Simulation summary

According to GGA-PBEsol, the (100) facet of CrFe$_{3}$Ir$_{4}$ intermetallic in I4/mmm, #139 (5.6 Å thick layer) (remark: doubtful) has a density of states within about 0.2 eV of the Fermi level of 1.202 states/eV per atom, a spin polarisation near the Fermi level of -0.23 % and a largest spin moment on one atom of 2.761 μB. According to r²SCAN, a neutral Nb vacancy in ZrNbRh6 in P63/mmc (48-atom cell) has a density of states within about 0.4 eV of the Fermi level of 0.868 states/eV per atom. According to HSE, Pb$_{3}$CdSeTe$_{3}$(010) surface in Amm2, #38 (13.2 Å thick layer) (remark: doubtful: the cell's symmetry or starting geometry may have kept it from a lower structure) has a surface energy of 0.39 J/m2. According to GGA-PBEsol, the (110) surface of ScPtNiSn in F-43m (9.0 Å film) has a surface energy of 1.26 J/m2. At the HSE06+D3(BJ) level, Hf$_{4}$Se$_{7}$S in Pm, #6 shows a bulk modulus of 43 GPa. At the PET-OMat-S (machine-learned potential) level, a substitutional ruthenium impurity at the tantalum site (RuTa) in beta-Ta$_{2}$N (1 in every 18 substituted) shows a substitution energy of 1.99 eV. According to HSE, Ga$_{2}$AlP$_{2}$Sb(010) surface in Cm, #8 (4.0 Å thick layer) has a surface energy of 0.56 J/m2. According to GGA-PBEsol, a substitutional cobalt impurity at the copper site (CoCu) in AgCuAl$_{6}$ intermetallic in Fm$\bar{3}$m, #225 (1 in every 4 substituted) has a density of states within about 0.4 eV of the Fermi level of 0.406 states/eV per atom. According to r2SCAN+D3(BJ)-ATM, the (11$\bar{2}$0) facet of La$_{2}$RuAlO$_{6}$ (lanthanum ruthenium aluminum oxide) in R$\bar{3}$, #148 (8.3 Å thick layer) has an electron affinity of 3.89 eV. According to LDA, Mn substituting for Cu in delafossite CuGaO2 in R-3m (7.69% Mn) has a net spin moment of the cell of 4.077 μB and a largest spin moment on one atom of 4.138 μB. At the MS0 level, the (010) facet of IrRh intermetallic in Pmmn, #59 (11.4 Å thick layer) (remark: doubtful: it includes the strain energy of another functional's geometry) shows a surface energy of 3.13 J/m2. At the vdW-DF level, the (11-20) surface of FeIr2Pd in R-3m (6.7 Å film) shows a work function of 4.39 eV. According to r²SCAN, VTi$_{3}$C$_{3}$N(11$\bar{2}$0) surface in R3m, #160 (6.0 Å thick layer) has a density of states within about 0.2 eV of the Fermi level of 0.476 states/eV per atom. According to HSE, Cd substituting for Ca (14-fold site) in Ca9Sn3O2 in P-3m1 (1 in 18) has a substitution energy of 1.99 eV. According to r²SCAN, neutral antisite scandium on the indium sublattice (ScIn) (site 2 of 2) in YScIn$_{2}$N$_{4}$ (yttrium scandium indium nitride) in C2/m, #12 (32-atom supercell, referenced to the pure elements) has a formation energy of -4.26 eV. According to GGA-PBEsol, the (100) facet of W$_{8}$Cr intermetallic in I4/mmm, #139 (9.4 Å thick layer) has a surface energy of 4.15 J/m2. At the PET-MAD-S 1.6 (machine-learned potential) level, SrMg$_{6}$La$_{5}$ intermetallic in Immm, #71 (remark: without LO-TO splitting) shows a highest zone-center phonon frequency of 194 cm-1. According to HSE, a (100) film of PdCu3 (about 7 Å thick, with Li for the outermost Cu) has a density of states within about 0.2 eV of the Fermi level of 0.277 states/eV per atom. At the SevenNet-0 (machine-learned potential) level, the (100) surface of Rb2MgHF3 in Immm (6.1 Å film) shows a surface energy of 0.37 J/m2. At the r²SCAN level, the (010) facet of LaN$_{2}$ (lanthanum nitride) in C2/c, #15 (4.1 Å thick layer) shows a work function of 2.24 eV. According to r2SCAN+SOC, a substitutional germanium impurity at the carbon site (GeC) (site 2 of 4) in TiNb$_{7}$Al$_{4}$C$_{4}$ (titanium niobium aluminum carbide) in P3m1, #156 (Ge doping level: 6.25%) has a density of states within about 0.4 eV of the Fermi level of 0.352 states/eV per atom. According to r²SCAN, Ag substituting for Rh (next to 1 Co and 6 La) in La6Rh2CoPt in R3 (1 in 8) has a density of states within about 0.4 eV of the Fermi level of 0.745 states/eV per atom. At the vdW-DF2 level, a substitutional arsenic impurity at the tin site (AsSn) in HfPd$_{9}$Sn$_{2}$ intermetallic in P4/mmm, #123 (1 in every 4 substituted) (remark: doubtful: it includes the strain energy of another functional's geometry) shows a substitution energy of 1.25 eV. According to HSE, a (001) thin film of PtPd$_{8}$Sn$_{2}$ intermetallic (about 12 Å thick, orientation given in the ordered crystal's axes, with copper in place of the outermost palladium) has a work function of 4.26 eV. According to r2SCAN+D4, the (311) surface of CaF2 in Fm-3m (16.3 Å film) has a surface energy of 1.18 J/m2. Measurements on CaF2 (Fm-3m) find a surface energy of 0.45 J/m² (experimental). At the HSE level, a substitutional sulfur impurity at the fluorine site (SF) in SrMnF$_{6}$ (strontium manganese fluoride) in R$\bar{3}$m, #166 (1 in every 24 substituted) (remark: doubtful: the run may have ended in a false, metastable or unconverged electronic or spin state) shows a substitution energy of 5.12 eV. According to HSE, a neutral vacant aluminum site (VAl) (site 2 of 3) in Y$_{4}$PtAl$_{3}$ intermetallic in Pmm2, #25 (32-atom simulation cell) has a density of states within about 0.4 eV of the Fermi level of 0.675 states/eV per atom. According to r2SCAN+D3(BJ)-ATM, the (010) facet of K$_{2}$CdO$_{2}$ (potassium cadmium oxide) in Pbcn, #60 (9.2 Å thick layer) has a surface energy of 0.72 J/m2. According to r²SCAN, the (100) facet of LaHf$_{2}$Ir$_{2}$ intermetallic in I4/mmm, #139 (8.9 Å thick layer) has a mean distance to the nearest neighbour of 2.681 Å, a distance between the film's outermost nuclei of 6.731 Å and a shortest distance between two atoms of 2.504 Å. According to r²SCAN, a substitutional phosphorus impurity at the sulfur site (PS) (site 3 of 3) in Ba$_{2}$HgS$_{3}$ (barium mercury sulfide) in Pnma, #62 (P doping level: 4.17%) has a lattice constant a of 8.983 Å, a lattice constant b of 4.390 Å, a lattice constant c of 17.39 Å, a mean distance from the doped site to its nearest neighbour of 2.460 Å and a change in volume per atom of 0.333 %. According to HSE, a neutral vacant cobalt site (VCo) in InCoTiS$_{3}$ (indium cobalt titanium sulfide) in P2$_{1}$/m, #11 (36-atom simulation cell) has a net spin moment of the cell of 11 μB and a largest spin moment on one atom of 2.176 μB. According to r²SCAN, a substitutional iridium impurity at the magnesium site (IrMg) in wolframite-type MgMoO$_{4}$ (1 in every 4 substituted) has a net spin moment of the cell of 1 μB and a largest spin moment on one atom of 0.226 μB.